hexagonal Co2Pd in P-62m, (10-10) facet, 11.7-Å-thick slab | HSE06 hybrid DFT (remark: doubtful: the cells may be in different spin or electronic states, so their differences needn't come from the stated change) | electronic DOS in a window of about ±0.2 eV centered on the Fermi energy: 0.231 states/eV per atom | spin polarization P close to the Fermi level: -8.93 % | highest spin magnetic moment among all atomic sites: 2.276 μ_B
hexagonal BaAu5 in P6/mmm | HSE06 hybrid DFT | electronic DOS in a window of about ±0.2 eV centered on the Fermi energy: 0.307 states/eV per atom
monoclinic Cu2In2Sb in C2/m, (100) facet, 8.6-Å-thick slab | optB86b-vdW | electronic DOS in a window of about ±0.2 eV centered on the Fermi energy: 0.509 states/eV per atom
TaFe in Pm-3m | DFT-LDA | electronic DOS in a window of about ±0.2 eV centered on the Fermi energy: 0.823 states/eV per atom | mean Fermi speed: 4.409 10⁵ m/s | spin polarization P close to the Fermi level: 63.84 % | highest spin magnetic moment among all atomic sites: 0.936 μ_B | magnetocrystalline anisotropy energy (positive for an easy axis): 0.000 meV/atom | uniaxial magnetocrystalline anisotropy constant Ku (positive for easy axis): 0.000 MJ/m³